Crystal, Space group, System, Method, Electronic DOS in a window of about ±0.2 eV centered on the Fermi energy [states/eV per atom]
In₅S₄Si, I4/m, same cell size and shape as Sc₅SiS₄, HISS, 0.180